First-principles data

Compound; Theory; Interlayer distance at the interface [Å]
Sn(100) on SrF2(111) (fluorite structure); r2SCAN+rVV10; 2.84